We ran hybrid DFT (HSE06) on In2AlAs3 (space group P3m1, No. 156) (on the lattice of In2AlSb3) and found that its calculated E_gap is 0.00 eV.
When Al2GaP2As (space group Imm2, No. 44) is calculated with DFT (PBE) (remark: doubtful: it includes the strain energy of another functional's geometry), the formation energy from the elements is -0.51 eV per atom.
When Fe3Co2O5 (space group R-3m) is calculated with DFT (PBEsol), the calculated E_gap is 0.00 eV.
We ran DFT (PBE) on SnSiGe (space group Cm, No. 8) (+1.6% biaxial strain in the (100) plane) and found that its unit cell dimension a is 13.85 angstrom, its length of lattice vector b is 4.273 angstrom, its lattice parameter c is 6.068 angstrom, its volumetric mass density is 4.502 g/cc, its mean distance to the closest neighbouring atom is 2.514 angstrom and its minimum distance from Ge to its nearest neighbors is 2.438 angstrom.